Task: estimate the r²SCAN result for Sb replacing Si at the Σ11 (113)[1-10] STGB in fluorite-structure NiSi<sub>2</sub> (most stable solute configuration, Γ = 1/0.72 atoms/nm²).
Answer: nearest Ni neighbour distance from the Sb solute 2.54 Å, nearest Si neighbour distance from the Sb solute 2.77 Å, net Bader charge of the Sb solute 0.40 e and Sb solute Voronoi volume 18.9 Å^3